Crystal; Space group; Method; Lattice parameter along the a axis [Å]; Density ρ [g/cc]; Average nearest-neighbor distance [Å]; observed
Heusler TiCo₂Sn; Fm3̄m, no. 225; DFT (PBEsol); 6.004; 8.731; 2.600; a = 6.073 Å (L2_1), density 8.49 g/cm³ (AlCu2Mn type, X-ray density)